Simulation summary

[optB86b-vdW] ordered Mg0.5Zn0.5O(010) surface in Pmc2_1, No. 26, t_film = 11.2 Å: electron affinity (EA) = 3.58 eV
[PBEsol] w-BN in P63mc, (11-20) surface, 8.9 Å film: electron affinity (EA) = 2.91 eV; vs experiment: BN (cubic, F-43m): electron affinity -0.3 eV
[PBE] ordered Mg0.75Zn0.25O(110) surface in P4/mmm, No. 123, t_film = 8.5 Å: electron affinity (EA) = 2.45 eV
[revTPSS] Sn3S2Se4, 2D form: electron affinity (EA) = 5.17 eV